DFT results

When the band of the Si-H stretch of SiH3 bonded to O (2 modes per cell) at the reacting site after the step Hf-O-H* + SiH3(NiPr2) → Hf-O-SiH3* + HNiPr2 (earlier: HfCl4 binds at O-H and loses Cl as HCl, then H2O replaces the grafted group's Cl with OH, releasing HCl (three times)) on alpha-cristobalite SiO2 (101) surface carrying 4.9 × 10¹⁴ single silanols/cm² (cell area 1.6 nm²) is calculated with r²SCAN+rVV10 (remark: not checked against measurements; the product may have lower forms), the IR band intensity per simulation cell (electric field along the surface normal) is 91 km/mol.

When the band of the N-H stretch of weakly hydrogen-bonded NH2 bonded to Si (one mode per cell) at the reacting site after the step N-HfCl3* + NH3 → N-HfCl2(NH2)* + HCl (earlier: HfCl4 binds at N-H and loses Cl as HCl) on β-Si3N4(0001) with NH2 and NH coverages of 6.0 and 6.0 nm⁻² (cell area 1.5 nm²) is calculated with rev-vdW-DF2 (remark: not checked against measurements; the product may have lower forms), the IR band intensity per simulation cell (electric field along the surface normal) is 10 km/mol.

We ran r²SCAN+rVV10 on the band of the Sb-H stretch of SbH2 bonded to Si (the higher in wavenumber of 2 such; one mode per cell) at the reacting site after the step SbH3(g) → SbH2* + H* (at the two atoms of one dimer (bare Si and bare Si)) on bare Si(001)-2×1 (cell area 2.4 nm²) (remark: not checked against measurements; this method's intensities are noisy on Si and Ge, and weak ones by twofold or more; the product may have lower forms) and found that its IR band intensity per simulation cell (electric field along the surface normal) is 4.5 km/mol.

When the band of the Al-N stretch of NH2 bonded to Al (mixed with the motion of the slab's own bonds; one mode per cell) at the reacting site after the step N-H* + SiMe3(NMe2) → N-SiMe3* + HNMe2 on AlN(10-10), with one NH2 on each top Al and one H on each top N (0.9 nm² cell) is calculated with DFT (PBEsol) (remark: not checked against measurements; the product may have lower forms; rough, from few k-points), the IIR per cell (in-plane, x + y) is 19 km/mol.

We ran rev-vdW-DF2 on the band of the bend of OH bonded to three Al (the lower in wavenumber of 2 such; 5 modes per cell) on α-Al2O3(1-102) (hydroxylated, terminal OH: 4.1 nm⁻², bridging OH: 4.1 nm⁻²) (cell area 1.2 nm²) (remark: not checked against measurements) and found that its IR band intensity per simulation cell (electric field along the surface normal) is 46 km/mol.

We ran rev-vdW-DF2 on the band of the skeletal bend at C bonded to C and three F (mixed with the skeletal bend at C bonded to C and two O; antisymmetric C-F stretch of CF bonded to C and two F; the 2nd highest in wavenumber of 4 such; one mode per cell) at the reacting site after the step OH* + CF3COOH → O2CCF3* + H2O on hydroxylated m-HfO2(-111) with 2.3 terminal and 2.3 bridging OH groups per nm² (cell area 1.3 nm²) (remark: not checked against measurements; the product may have lower forms) and found that its IR band intensity per simulation cell (electric field along the surface normal) is 0.5 km/mol.

When the band of the bend of NH bonded to three Ga (the higher in wavenumber of 2 such; 10 modes per cell) on GaN(10-10) passivated with one OH group on every outermost Ga and one H atom on every outermost N (cell area 1.0 nm²) is calculated with DFT (PBEsol) (remark: not checked against measurements), the IR band intensity per simulation cell (electric field along the surface normal) is 63 km/mol.

We ran rev-vdW-DF2 on the band of the umbrella of CH3 bonded to Si (one mode per cell) at the reacting site after the step SiH3CH3(g) → SiH2CH3* + H* (at two bonded surface atoms (bare Ge and bare Ge)) on H/Ge(110) (H-capped everywhere but the reacting site) (cell area 1.4 nm²) (remark: not checked against measurements; the product may have lower forms) and found that its IR band intensity per simulation cell (electric field along the surface normal) is 2.4 km/mol.